At the mBEEF level, MgYPt4 (space group F-43m) (on the lattice of MgYNi4) shows a near-Fermi-level density of states (DOS, window half-width ≈ 0.2 eV) of 0.410 states/eV per atom.